DFT results

According to HSE06 ΔSCF on r²SCAN+rVV10 geometries, an F atom (in ClF2; bonded to Cl) of reacted ClF3 (split into ClF2 (on Hf and O) and F (on Hf)) on hydroxylated m-HfO2(001) at a bridging OH coverage of 7.6 nm⁻² (adsorption density 0.95 nm⁻²) (remark: not checked against measurements; other products may be lower; less sure, as electrons probably drifted into a level that the hole pulls down) has a F 1s chemical shift referenced to gas-phase ClF3, mean of 3 F bonded to Cl of -1.66 eV.